Crystal; Case; Functional; Remark; Result
t-phase (P42/nmc) ZrO2 with Al and Ga dopants on 6.25% and 6.25% of the cation sites and compensating vacancies on 3.12% of the O sublattice; stress-free, one quasi-random Zr28Al2Ga2O62 cell; HSE06 on r²SCAN+rVV10 geometries; "not checked against measurements; the tetragonal cell is distorted, and is tetragonal only on average"; calculated band gap (counting any defect levels) 5.33 eV
yttrium-doped ZrO2 in the polar Pca2_1 phase, Y on 6.25% of cation sites with compensating V_O on 1.56% of O sites; (111) film at +2% biaxial strain, one quasi-random Zr30Y2O63 cell, uniform polarization reversal with the polar and spacer layers swapping roles; HSE06 on r²SCAN+rVV10 geometries; -; calculated band gap (at the transition state) 5.12 eV